{"compound": "Cd4S2SeTe", "space_group": "Cm", "system": "-3% biaxial strain in the (001) plane, other dimensions held", "method": "r2SCAN", "remark": "doubtful", "strain energy per atom [meV atom⁻¹]": 20.97}
{"compound": "HgZnSeTe", "space_group": "R3m", "system": "-3% biaxial strain in the (10-10) plane", "method": "r2SCAN", "strain energy per atom [meV atom⁻¹]": 13.97, "average in-plane normal stress (+ tensile, − compressive) [GPa]": -2.543}
{"compound": "Bi3SbTe6", "space_group": "R3m", "system": "-1.6% biaxial strain in the (0001) plane", "method": "PBE+D3(BJ)", "strain energy per atom [meV atom⁻¹]": 3.551, "average in-plane normal stress (+ tensile, − compressive) [GPa]": -1.089}
{"compound": "Zr4TiN5", "space_group": "R-3m", "system": "+1% biaxial strain in the (0001) plane", "method": "PET-OMat-S (machine-learned potential)", "strain energy per atom [meV atom⁻¹]": 2.890, "average in-plane normal stress (+ tensile, − compressive) [GPa]": 3.938}
{"compound": "hexagonal MoRu₄", "space_group": "P6̄m2", "system": "+1% isotropic strain within the (0001) plane", "method": "PET-OMat-S (machine-learned potential)", "strain energy per atom [meV atom⁻¹]": 4.383, "average in-plane normal stress (+ tensile, − compressive) [GPa]": 4.933}
{"compound": "rhombohedral GaAlO₃", "space_group": "R3c", "system": "+0.5% isotropic strain within the (0001) plane", "method": "PET-MAD-S 1.6 (machine-learned potential)", "strain energy per atom [meV atom⁻¹]": 0.778, "average in-plane normal stress (+ tensile, − compressive) [GPa]": 2.685}
{"compound": "TiWCN", "space_group": "P3m1", "system": "-2% uniaxial strain along [0001]", "method": "PET-OMat-S (machine-learned potential)", "strain energy per atom [meV atom⁻¹]": 9.498, "σ_uniaxial (tensile > 0) [GPa]": -14.92}
{"compound": "Bi2Se3", "space_group": "Pnma", "system": "-2.4% biaxial strain in the (010) plane", "method": "MACE-MPA-0+D3(BJ) (machine-learned potential)", "strain energy per atom [meV atom⁻¹]": 5.962, "average in-plane normal stress (+ tensile, − compressive) [GPa]": -1.434}
{"compound": "hexagonal MoN", "space_group": "P6₃/mmc", "system": "under biaxial strain of +2% in the (0001) plane, other dimensions fixed", "method": "MACE-MPA-0 (machine-learned potential)", "strain energy per atom [meV atom⁻¹]": 21.60, "average in-plane normal stress (+ tensile, − compressive) [GPa]": 16.39}
{"compound": "orthorhombic Sn₂PbSi", "space_group": "Pmm2", "system": "-1.5% isotropic strain within the (001) plane", "method": "MACE-MPA-0 (machine-learned potential)", "strain energy per atom [meV atom⁻¹]": 1.598, "average in-plane normal stress (+ tensile, − compressive) [GPa]": -0.532}
{"compound": "monoclinic TiS₃", "space_group": "P2₁/m", "system": "+1.5% isotropic strain within the (001) plane", "method": "PBE+D3(BJ)", "strain energy per atom [meV atom⁻¹]": 3.526, "average in-plane normal stress (+ tensile, − compressive) [GPa]": 2.255}
{"compound": "hexagonal ordered AlSe₀.₅S₀.₅", "space_group": "P6̄m2", "system": "-0.8% isotropic strain within the (0001) plane", "method": "r2SCAN+D4", "strain energy per atom [meV atom⁻¹]": 1.216, "average in-plane normal stress (+ tensile, − compressive) [GPa]": -1.113}
{"compound": "α-Ga2O3", "space_group": "R-3c", "system": "-1.6% biaxial strain in the (0001) plane", "method": "GFN1-xTB (tight binding)", "strain energy per atom [meV atom⁻¹]": 5.130, "average in-plane normal stress (+ tensile, − compressive) [GPa]": -5.025}
{"compound": "Sb₂SeTe₂", "system": "two-dimensional structure, uniaxially strained by +1% along a shortest lattice vector", "method": "MACE-MPA-0 (machine-learned potential)", "strain energy per atom [meV atom⁻¹]": 0.394, "in-plane uniaxial stress (+ tensile, − compressive) [N/m]": 0.399}
{"compound": "cubic MgAl₂S₄", "space_group": "Fd3̄m", "system": "+0.5% isotropic strain within the (001) plane", "method": "PBE", "strain energy per atom [meV atom⁻¹]": 0.243, "average in-plane normal stress (+ tensile, − compressive) [GPa]": 0.401}
{"compound": "wurtzite-derived ZnSiN₂", "system": "+1.5% uniaxial deformation along [100], cell otherwise fixed", "method": "MACE-MPA-0 (machine-learned potential)", "strain energy per atom [meV atom⁻¹]": 2.536, "σ_uniaxial (tensile > 0) [GPa]": 5.060}